compound  symmetry  system  functional  remark  result  measured
Sn2Ni3S2  No. 166  -  RPBE  -  formation energy -0.27 eV/atom  -
B1 scandium monosulfide (001) surface  -  12.9 Å film  GGA-PBE  doubtful: it includes the strain energy of another functional's geometry  surface energy 0.39 J/m2  -
LiAg  -  (110) film, about 13 Å thick, with Ti for the outermost Li  GGA-PBEsol  -  spin polarisation near the Fermi level 19.30 %; largest spin moment on one atom 0.462 μB  -
L10 NiPt  P4/mmm  (110) surface, 9.5 Å film  GGA-PBEsol  -  mean distance to the nearest neighbour 2.564 Å; distance between the film's outermost nuclei 7.547 Å; shortest distance between two atoms 2.540 Å  -
Nb2W2S7Se  Pm  -  optB88-vdW  -  volume 19.5 Å³/atom  -
Al6P2As3Sb  No. 8  -  GGA-PBEsol  -  volume 23.0 Å³/atom  -
orthorhombic zinc germanium nitride (100) surface  -  5.5 Å film  HSE06@PBE  -  calculated smallest direct gap 2.771 eV  ZnGeN2 (Pna21): band gap = 3.4 eV (vapor-liquid-solid grown, photoluminescence)
Cd2MgSe3  I-4m2  -  HSE06@PBE  -  calculated band gap 2.02 eV  -
Pt2ThSi2 (100) surface  No. 129  8.5 Å film  r2SCAN+SOC  -  work function 4.10 eV  -
Te5Se7  No. 1  neutral Se vacancy (site 5 of 7), 36-atom cell, Se-rich  PET-OMat-S (machine-learned potential)  doubtful: it relaxed to a cell whose proportions differ from the given one's by over 8%  formation energy 0.86 eV  -
Ga2In2P3As  No. 25  neutral antisite As on the P sublattice (site 2 of 2), 32-atom cell  GGA-PBEsol  -  calculated widest gap near the Fermi level 0.517 eV; calculated gap between filled and empty levels 0.517 eV  -
cubic BaCl2  Fm-3m  (111) surface, 4.2 Å film  LDA  -  surface energy 0.28 J/m2  -
MnFe3  Cmmm  (010) surface, 4.0 Å film  GGA-PBE  doubtful  net magnetic moment 1.64 μB/atom  -
SnGeSi2O8  No. 5  -  r²SCAN  doubtful: it includes the strain energy of another functional's geometry  energy of mixing from GeSiO4 and SnSiO4 in the F222 structure -2.195 meV/atom  -
MgCdHgZnTe4  I-4  -  PET-OMat-S (machine-learned potential)  -  elastic constant C44 20.70 GPa; highest zone-centre vibration of the computed cell 241.4 cm⁻¹; energy of mixing from MgCd2ZnTe4 and MgHg2ZnTe4 in the I-4 structure 0.361 meV/atom  -
AlCuPt2  No. 123  Ge dopant on an Al site, 1 in 8  GGA-PBE  -  density of states within about 0.4 eV of the Fermi level 0.202 states/eV per atom  -
AgLaO2  No. 166  neutral native O interstitial, 28-atom cell, from the pure elements  SevenNet-l3i5 (machine-learned potential)  -  formation energy 0.84 eV  -
wurtzite InP  P63mc  (10-10) surface, 3.6 Å film  GGA-PBE  -  electron affinity 3.76 eV  InP (F-43m): electron affinity = 4.4 eV (300 K)
Bi2Br3I3  -  sheet  LDA  doubtful  ionization energy 6.97 eV  -
InGaO3  No. 155  -  GGA-PBE  -  calculated band gap 1.65 eV  InGaO3 (β-Ga2O3 type, C2/m): band gap = 3.3 eV (approximate)
HfSeTe  No. 156  sheet, 3 layers  rev-vdW-DF2  doubtful  work function 5.05 eV  -
TiSiO4  Cmmm  (100) surface, 15.7 Å film  PW91  -  ionization energy 7.58 eV  -
MoWTa  No. 65  -  GGA-PBE  -  lattice constant a 3.212 Å; lattice constant b 13.55 Å; lattice constant c 4.588 Å; density 15.33 g/cm³; mean distance to the nearest neighbour 2.743 Å; shortest distance between two atoms 2.712 Å  -
In9MgLa2  No. 164  -  BLYP  -  density of states within about 0.4 eV of the Fermi level 0.520 states/eV per atom  -
NbTa3Li2Na2O12  No. 146  -  MACE-MPA-0 (machine-learned potential)  -  volume 11.8 Å³/atom  -
GaIn2P3 (100) surface  No. 119  6.1 Å film  PBE+D3(BJ)  -  ionization energy 5.20 eV  -
Al2Sc3N5  No. 166  neutral Sc vacancy (site 2 of 2), 40-atom cell, from the pure elements  GGA-PBEsol  doubtful: it includes the strain energy of another functional's geometry  formation energy 9.90 eV  -
zirconia  -  (010) film, about 8 Å thick  TPSS  -  ionization energy 3.61 eV  -
Al2GaPAs2 (11-20) surface  No. 156  5.9 Å film  PBE0@PBE  -  calculated band gap 1.61 eV  -
Hg3Li  -  (0001) film, about 7 Å thick, with Zn for the outermost Hg  AM05  -  work function 2.95 eV  -
stannite HgCu2SiTe4  No. 121  -  GGA-PBEsol  -  lattice constant a 6.119 Å; lattice constant c 11.74 Å  a = 6.092, c = 11.831 Å (stannite, 300 K)
AlGaN2  -  (11-20) film, about 8 Å thick, with Sc for the outermost Ga  r²SCAN  -  calculated smallest direct gap 2.735 eV  -